Calculated properties

compound, symmetry, theory, remark, magnetic moment per atom [Bohr magnetons per atom]
ZrSnTe4, P2/m, r²SCAN, -, 0.00
LaMoGe3, No. 194, r²SCAN, -, 0.00
PuPS4, No. 2, r2SCAN+rVV10, the magnetic order is undecided, 0.83
TaNb4Se2S2, No. 12, DFT-LDA, -, 0.00
CaCd2Sb2, P-3m1, HSE, -, 0.00
Pd2CdIn2, P-3m1, r²SCAN, -, 0.00
Pr7Pt3, No. 186, r²SCAN, 4f moments left out, 0.00
Zn2SnGeP4, No. 82, HSE, -, 0.00
Sr2F5, C2/m, r²SCAN, -, 0.00
PbTb2Te4, P2/m, r2SCAN+rVV10, 4f moments left out, 0.00
Ag2ZnGeTe2Se2, P1, r2SCAN+rVV10, -, 0.00
HfMoN2, Pmmn, r²SCAN, -, 0.00
NaYSi4, I-4m2, r²SCAN, -, 0.00
CaSmAlO4, No. 107, r²SCAN, 4f moments left out, 0.00
Pd2AgBi, No. 225, r²SCAN, -, 0.00
ZrVAl, No. 38, r²SCAN, -, 0.00
GaAl53N54, No. 146, r²SCAN, -, 0.00
AuIn5Se8, No. 111, r2SCAN+rVV10, -, 0.00
Y7In3N2, Cmmm, r²SCAN, -, 0.00
Cd2GeTe4, I-4, HSE, -, 0.00
zincblende AlP, No. 216, HSE06+D3, -, 0.00
ZrRu3O8, No. 71, r²SCAN, the magnetic order is undecided, 0.16
WNi12Ga3, No. 123, r²SCAN, the magnetic order is undecided, 0.07
Y2Tc3Al, No. 166, r²SCAN, -, 0.00